cubic Y2O3, Sb-for-Y substitution, Y sublattice position coordinated by 6 O atoms, mean separation 2.28 Å, total spin magnetization 1 μB (charge state -1), 0 μB (charge state -2) by HISS (remark: one charge is never the lowest (negative U); such values missed their lab check) → vertical emission energy for radiative capture of an electron by the defect in charge state -1 0.36 eV, vertical photoionisation energy for electron release from charge state -2 2.71 eV
monoclinic ZrO2 (space group P2_1/c), C interstitial defect, total magnetic moment 1 μB for q = +3 and 0 μB for q = +2, metastable configuration at q = +2 by HSE06 (remark: one charge is never the lowest (negative U); such energies were too low in their lab check) → vertical emission energy for radiative capture of an electron by the defect in charge state +3 0.99 eV, vertical photoionisation energy for electron release from charge state +2 4.53 eV
AlN, H-Ca pair (H(i)–Ca(Al)), net magnetization 1 μB (q = +1), 0 μB (q = 0) by HISS (remark: such values missed their lab check) → vertical emission energy for radiative capture of an electron by the defect in charge state +1 4.73 eV, vertical photoionisation energy for electron release from charge state 0 6.59 eV, vertical hole photoionization energy of the defect in charge state +1 1.88 eV
h-BN (space group P63/mmc), C on B's site, net spin 0 μB at charge +1 and 1 μB at charge 0 by HSE06 (remark: such energies were too low in their lab check) → vertical emission energy for radiative capture of an electron by the defect in charge state +1 1.49 eV, vertical photoionisation energy for electron release from charge state 0 2.50 eV, vertical emission energy for radiative capture of a hole by the defect in charge state 0 3.04 eV, vertical hole photoionization energy of the defect in charge state +1 4.05 eV
2H-WSe2 (space group P63/mmc), Ti on W's site, net spin 0 μB at charge 0 and 1 μB at charge -1 by r²SCAN (remark: the spin is unsure; such energies were too low in their lab check) → vertical emission energy for radiative capture of an electron by the defect in charge state 0 0.95 eV, vertical photoionisation energy for electron release from charge state -1 0.97 eV, vertical emission energy for radiative capture of a hole by the defect in charge state -1 0.11 eV, vertical hole photoionization energy of the defect in charge state 0 0.12 eV
4H-SiC, H-C pair (H(i)–C(i)), net magnetization 0 μB (q = +1), 1 μB (q = 0) by r²SCAN (remark: such energies were too low in their lab check) → vertical emission energy for radiative capture of an electron by the defect in charge state +1 1.21 eV, vertical photoionisation energy for electron release from charge state 0 2.06 eV, vertical emission energy for radiative capture of a hole by the defect in charge state 0 0.55 eV, vertical hole photoionization energy of the defect in charge state +1 1.39 eV
GaP, P-on-Ga antisite defect, net magnetization 0 μB (q = +2), 1 μB (q = +1) by HISS (remark: such values missed their lab check) → vertical emission energy for radiative capture of an electron by the defect in charge state +2 0.84 eV, vertical photoionisation energy for electron release from charge state +1 1.92 eV, vertical emission energy for radiative capture of a hole by the defect in charge state +1 0.62 eV, vertical hole photoionization energy of the defect in charge state +2 1.70 eV
baddeleyite-type HfO2, N-N pair (N(O)–N(O)), on O bonded to 4 Hf at 2.20 Å on average and O bonded to 4 Hf at 2.20 Å on average, magnetization 1 μB per cell at charge -1 and 0 μB per cell at charge -2, not the lowest-energy form at charge -2 by DD-r2SCAN (remark: one charge is never the lowest (negative U); the pair isn't bound at some charges; the host also self-traps holes; such values missed their lab check) → vertical emission energy for radiative capture of a hole by the defect in charge state -2 1.42 eV, vertical hole photoionization energy of the defect in charge state -1 3.67 eV